compound; symmetry; system; functional; remark; workfunction [eV]
Ta2InSe2S2; Imm2; (100) surface, 8.5 Å film; HSE; -; 4.04
MgNb2Ir2; P4/mbm; (100) surface, 7.6 Å film; r2SCAN+SOC; -; 4.20
InNbTi₂; Cmcm; (001) surface plane, 4.7 Å thick film; r2SCAN+SOC; doubtful: the cells may differ in a second way, such as a distortion that only some of them made, so their differences needn't come from the stated change; 4.40
Ga₄Rh₂IrSr; R3̄m; (101̄0) surface plane, 4.8 Å thick film; r²SCAN; doubtful: the cells may differ in a second way, such as a distortion that only some of them made, so their differences needn't come from the stated change; 4.04
ScAuAg; P4/nmm; (100) surface, 3.5 Å film; mTASK; -; 3.29
AuCa₂Ge₂; C2/m; (010) surface plane, 8.9 Å thick film; HSE; -; 3.36
Y2CuTe; -; (010) film, about 11 Å thick (on the ordered crystal's own axes), with S for the outermost Te; GGA-PBEsol; -; 2.99
AlRu₃Nb₂; P4/mmm; (110) surface plane, 6.6 Å thick film; WC; -; 4.36
LaPtAuSi2; -; (100) film, about 11 Å thick (on the ordered crystal's own axes), with Cu for the outermost Au; GGA-PBEsol; -; 4.04
CuNi₂Mo; P4/mmm; (110) surface plane, 3.7 Å thick film; HSE; -; 4.60
Ni2Ga2Al; -; (11-20) film, about 8 Å thick (on the ordered crystal's own axes), with Si for the outermost Al; HSE; -; 4.90
La2Pd6P; R-3m; (0001) surface, 17.0 Å film; HISS; -; 4.13